crystal & symmetry & case & method & cell volume per atom [Å^3/atom] \\
\hline
BrIRb$_{2}$ & P4/mmm & - & DFT-PBE & 48.2 \\
HfO$_{4}$Ti & I-4m2 & at a pressure of 10 GPa & DFT-PBEsol & 12.0 \\